DFT results

[DFT (r2SCAN)] SrLaCd (space group P4/mbm): density = 4.95 g cm⁻³, energy relative to the most stable decomposition products = 92 meV/atom, cohesive energy = 2.42 eV atom⁻¹, total DOS at the Fermi energy = 1.00 per eV per atom
[DFT (r2SCAN)] NaVMoO₆ (space group Cm): density = 3.81 g cm⁻³, energy relative to the most stable decomposition products = 3 meV/atom, cohesive energy = 5.47 eV atom⁻¹
[DFT (r2SCAN)] Sr₂GdRuO₆ (space group I4/m): density = 6.31 g cm⁻³, energy relative to the most stable decomposition products = 12 meV/atom, cohesive energy = 5.77 eV atom⁻¹
[r2SCAN+rVV10] Li₂TeI₆ (space group P3̄1m): density = 4.77 g cm⁻³, cohesive energy = 2.31 eV atom⁻¹
[DFT (r2SCAN)] Ba₂Be₂HfO₆ (space group Immm): density = 6.90 g cm⁻³, energy relative to the most stable decomposition products = 52 meV/atom, cohesive energy = 6.40 eV atom⁻¹
[DFT (PBEsol)] CrCoSi (space group P3m1): density = 7.14 g cm⁻³, total DOS at the Fermi energy = 0.26 per eV per atom
[DFT (r2SCAN)] Ca₄AuHg₃ (space group P4/mmm): density = 7.74 g cm⁻³, energy relative to the most stable decomposition products = 15 meV/atom, cohesive energy = 2.29 eV atom⁻¹, total DOS at the Fermi energy = 0.55 per eV per atom
[r2SCAN+U] CaCo₂O₄ (space group I4₁/a): density = 4.76 g cm⁻³, energy relative to the most stable decomposition products = 103 meV/atom
[DFT (r2SCAN)] Pr₄N₂Se₃ (space group C2/c): density = 6.16 g cm⁻³, energy relative to the most stable decomposition products = -34 meV/atom
[DFT (r2SCAN)] LuFeCo (space group P4₁22): density = 10.51 g cm⁻³, energy relative to the most stable decomposition products = -26 meV/atom, cohesive energy = 4.77 eV atom⁻¹, total DOS at the Fermi energy = 0.49 per eV per atom
[r2SCAN+rVV10] BaAu₂Te₂ (space group Pnma): density = 9.06 g cm⁻³, energy relative to the most stable decomposition products = 49 meV/atom, cohesive energy = 3.80 eV atom⁻¹
[r2SCAN+U] RbLaV₂O₆ (space group P4/mmm): density = 4.60 g cm⁻³, energy relative to the most stable decomposition products = 103 meV/atom